Simulation summary

In-Ga-Zn oxide (amorphous, 1:1:4 metal atomic ratio), O atom (bonded to 1 In, 1 Ga and 2 Zn at 1.84 to 2.24 Å), sample 1, generated by quenching, no defect introduced
functional: r²SCAN
remark: such values missed their lab check; a learned potential made the glass
electric quadrupole coupling constant C_Q of the O-17 nucleus: -1.83 MHz
η (EFG): 0.57

amorphous In-Ga-Zn oxide (In:Ga:Zn = 1:3:2), O atom (bonded to 4 Zn at 1.93 to 2.00 Å), defect-free, quenched sample 7
functional: r²SCAN
remark: such values missed their lab check; a learned potential made the glass
electric quadrupole coupling constant C_Q of the O-17 nucleus: -1.82 MHz
η (EFG): 0.08

In-Ga-Zn oxide (amorphous, 2:2:1 metal atomic ratio), O atom (bonded to 4 In at 2.12 to 2.26 Å), sample 2, generated by quenching, no defect introduced
functional: HSE06 on r2SCAN geometries
remark: such values missed their lab check; a learned potential made the glass
electric quadrupole coupling constant C_Q of the O-17 nucleus: -3.16 MHz

melt-quenched amorphous InGaZnO4 (quench rate 3 K/ps), O atom (bonded to 1 In and 2 Ga; 2.68 Å from the defect) at an O vacancy holding one H (charge +1; as H on metal; the missing O was bonded to 1 In, 1 Ga and 2 Zn; nearest metals Zn at 1.7 Å, Zn at 1.8 Å, Ga at 2.1 Å, In at 3.0 Å and Zn at 3.2 Å)
functional: HSE06 on r2SCAN geometries
remark: such values missed their lab check; a learned potential made the glass; includes a lasting rearrangement of the glass
electric quadrupole coupling constant C_Q of the O-17 nucleus: 4.14 MHz

Ga2O3 in the amorphous state, O atom (bonded to 2 Ga; to 3 Ga without the defect; 2.11 Å from the defect) at an O vacancy (charge +2; the missing O was bonded to 3 Ga; nearest metals Ga at 1.9 Å, Ga at 2.0 Å, Ga at 2.1 Å, Ga at 2.7 Å and Ga at 2.9 Å)
functional: r²SCAN
remark: such values missed their lab check; a learned potential made the glass
electric quadrupole coupling constant C_Q of the O-17 nucleus: 5.00 MHz
η (EFG): 0.66

amorphous In-Ga oxide (In:Ga = 1:1), O atom (bonded to 1 In and 2 Ga; 2.92 Å from the defect) at interstitial H (charge +1; as a hydroxyl; nearest metals In at 2.7 Å, Ga at 2.7 Å, In at 2.7 Å, Ga at 2.8 Å and In at 2.9 Å)
functional: HSE06 on r2SCAN geometries
remark: such values missed their lab check; a learned potential made the glass; includes a lasting rearrangement of the glass
electric quadrupole coupling constant C_Q of the O-17 nucleus: 5.64 MHz

amorphous In-Zn oxide (In:Zn = 1:1), O atom (bonded to 4 In at 2.15 to 2.27 Å), defect-free, quenched sample 2
functional: r²SCAN
remark: such values missed their lab check; a learned potential made the glass
electric quadrupole coupling constant C_Q of the O-17 nucleus: 2.96 MHz
η (EFG): 0.77

In-Ga-Zn oxide (amorphous, 3:1:1 metal atomic ratio), O atom (bonded to 3 In and 1 Zn; 3.36 Å from the defect) at an O vacancy holding two H (charge +2; as one H on metal and a hydroxyl; the missing O was bonded to 2 In and 2 Zn; nearest metals In at 2.0 Å, Zn at 2.2 Å, In at 2.4 Å, Zn at 2.7 Å and Zn at 3.1 Å)
functional: LAK on r2SCAN geometries
remark: such values missed their lab check; a learned potential made the glass; the sign means little, as η is near 1
electric quadrupole coupling constant C_Q of the O-17 nucleus: -1.99 MHz

In-Ga-Zn oxide (amorphous, 1:2:1 metal atomic ratio), O atom (bonded to 2 Ga and 1 Zn; to 2 Ga and 2 Zn without the defect; 3.03 Å from the defect) at an O vacancy (charge 0; the missing O was bonded to 1 In, 2 Ga and 1 Zn; nearest metals In at 1.4 Å, Ga at 1.8 Å, Zn at 2.5 Å, Ga at 2.5 Å and Ga at 3.5 Å)
functional: HSE06 on r2SCAN geometries
remark: such values missed their lab check; a learned potential made the glass
electric quadrupole coupling constant C_Q of the O-17 nucleus: 3.13 MHz

In-Ga-Zn oxide (amorphous, 1:3:6 metal atomic ratio), O atom (bonded to 1 Ga and 3 Zn at 1.86 to 2.46 Å), sample 4, generated by quenching, no defect introduced
functional: r2SCAN with semicore states
remark: such values missed their lab check; a learned potential made the glass
electric quadrupole coupling constant C_Q of the O-17 nucleus: -3.03 MHz

In-Ga-Zn oxide (amorphous, 4:2:3 metal atomic ratio), O atom (bonded to 1 In, 1 Ga and 1 Zn at 1.85 to 2.14 Å), sample 4, generated by quenching, no defect introduced
functional: HSE06 on r2SCAN geometries
remark: such values missed their lab check; a learned potential made the glass
electric quadrupole coupling constant C_Q of the O-17 nucleus: 5.30 MHz

amorphous InGaO_x (In/Ga = 1/2), O atom (bonded to 2 In and 2 Ga; 3.31 Å from the defect) at interstitial H (charge -1; as a hydroxyl; nearest metals Ga at 2.3 Å, Ga at 2.5 Å, In at 2.7 Å, Ga at 2.9 Å and In at 3.1 Å)
functional: r²SCAN
remark: such values missed their lab check; a learned potential made the glass; metals trap two of the electrons, and in HSE06 such forms are almost never as stable as charge +1
electric quadrupole coupling constant C_Q of the O-17 nucleus: -3.08 MHz
η (EFG): 0.86

amorphous In-Ga-Zn oxide (In:Ga:Zn = 2:1:2), O atom (bonded to 2 In, 1 Ga and 1 Zn at 1.93 to 2.25 Å), defect-free, quenched sample 1
functional: HSE06 on r2SCAN geometries
remark: such values missed their lab check; a learned potential made the glass
electric quadrupole coupling constant C_Q of the O-17 nucleus: -1.33 MHz

In2O3 in the amorphous state, O atom (bonded to 3 In at 2.05 to 2.09 Å) (the higher in coupling of 2 such), sample 2, generated by quenching, no defect introduced
functional: r²SCAN
remark: such values missed their lab check; a learned potential made the glass
electric quadrupole coupling constant C_Q of the O-17 nucleus: 5.90 MHz
η (EFG): 0.56

amorphous InGaO_x (In/Ga = 1/5), O atom (bonded to 3 Ga; 2.77 Å from the defect) at interstitial H (charge -1; as a hydroxyl; nearest metals Ga at 2.6 Å, Ga at 2.6 Å, In at 2.8 Å, Ga at 3.1 Å and Ga at 3.1 Å)
functional: HSE06 on r2SCAN geometries
remark: such values missed their lab check; a learned potential made the glass; metals trap two of the electrons, and in HSE06 such forms are almost never as stable as charge +1
electric quadrupole coupling constant C_Q of the O-17 nucleus: 4.94 MHz

amorphous In-Zn oxide (In:Zn = 5:1), O atom (bonded to 3 In and 1 Zn; 2.45 Å from the defect) at an O vacancy (charge +2; the missing O was bonded to 4 In and 1 Zn; nearest metals Zn at 2.2 Å, In at 2.5 Å, In at 2.6 Å, In at 2.7 Å and In at 2.8 Å)
functional: LAK on r2SCAN geometries
remark: such values missed their lab check; a learned potential made the glass; the sign means little, as η is near 1
electric quadrupole coupling constant C_Q of the O-17 nucleus: -1.19 MHz